Calculations on the reaction OH* + Hacac → acac* + H2O (Hacac = acetylacetone (enol)) on β-Si₃N₄(0001) slab carrying 6.0 OH and 6.0 NH surface groups per nm² (cell footprint 1.50 nm², gas pressure set to 10 Pa) with transition-state theory on optB88-vdW//r2SCAN+rVV10 (remark: r2SCAN+rVV10 missed its lab check on sticking probabilities; the slab has a lower form) yield a Arrhenius activation energy of the reaction from the adsorbed state (250 °C) of 2.06 eV, a log10 of the rate constant of the reaction from the adsorbed state in s⁻¹ (250 °C) of -8.3, a log10 of the reverse rate constant in s⁻¹ (250 °C) of -3.5 and a log10 of the reaction probability per collision (250 °C) of -18.0. With transition-state theory on optB88-vdW//r2SCAN+rVV10, we obtain for the reaction HfCl4 → HfCl3* + Cl* at a full inhibitor layer of trimethoxy(propyl)silane (bound by Si(nPr)(OMe)3 → SiC5H13O2* + CH2O* + ½ H2; 2.0 per nm²) on clean W(110) (cell footprint 1.48 nm², gas pressure set to 10 Pa) (remark: not checked against measurements; a lower path may exist; from a constrained structure, not a true saddle; the inhibitors move aside, over an unknown barrier; the top may be a constrained point on the way into the layer; with estimated vibrations) a Arrhenius activation energy of the reaction from the adsorbed state (250 °C) of 1.48 eV, a log10 of the rate constant of the reaction from the adsorbed state in s⁻¹ (250 °C) of -0.9, a log10 of the reverse rate constant in s⁻¹ (250 °C) of 5.3 and a log10 of the forward rate per site in s⁻¹, ignoring the reverse reaction (250 °C) of -0.9.